Within LAK ΔSCF on r2SCAN geometries, an O atom (of a hydroxyl; neighbours Zn at 2.05 Å (which has 4 O), Zn at 2.09 Å (5 O), In at 2.28 Å (6 O); H at 0.971 Å; 0.97 Å from the defect) at interstitial H (charge +1; as a hydroxyl; nearest metals Zn at 2.3 Å, Zn at 2.3 Å, Zn at 2.5 Å, In at 2.6 Å and Ga at 2.9 Å) in InGaZnO4 in the amorphous phase (remark: a learned potential made the glass; without the cell's charged background, about 0.2 eV higher per unit of positive charge) is found to have a core-level O 1s binding-energy shift (relative to its element's mean in the defect-free film) of 2.09 eV.